Task: estimate the r2SCAN+U result for Na2LiVF6 in P21/c, #14.
Answer: site moments (V) 1.53 μB

Task: estimate the r²SCAN result for Mn4Fe2GeSi in P-4m2, #115.
Answer: site moments (Fe) 1.96 μB and site moments (Si) -0.03 μB